| Compound | Space group | Case | Functional | Remark | Result |
|---|---|---|---|---|---|
| MgZn3SSe3 | P3m1 | - | PET-MAD-S 1.6 (machine-learned potential) | - | enthalpy of formation -1.03 eV per atom |
| ordered InP0.4As0.2Sb0.4 | R3m | - | GGA-PBEsol | without LO-TO splitting | maximum zone-center phonon frequency (no LO-TO splitting) 306 cm-1 |
| Ga2Al3P3As2 | Imm2 | on the lattice of Ga2Al3P3Sb2 | r²SCAN | - | mean nearest-neighbor separation 2.464 Å; mean distance between the arsenic site and the 4 closest atoms 2.524 Å |
| TlLiK2I4 | P2/m | - | r²SCAN | - | electron effective mass 0.54 m0 |
| Rh2Cr | P6_3/mmc | (11-20) in-plane biaxial strain of +2%, no out-of-plane cell relaxation | SCAN+rVV10 | - | DOS near EF (about ±0.2 eV) 0.746 states/eV per atom; strain energy 16.99 meV/atom; average of the two in-plane principal stresses (tension taken as positive) 11.10 GPa |
| ordered HgGe0.5Si0.5Bi2 | I-4 | - | AM05 | - | DOS near EF (about ±0.2 eV) 0.179 states/eV per atom |
| Ru5Nb | P-62m | - | GGA-PBEsol | without LO-TO splitting | maximum zone-center phonon frequency (no LO-TO splitting) 233 cm-1 |
| Cu3CrTeSe3 | R3m | - | GGA-PBEsol | - | bulk modulus 38 GPa |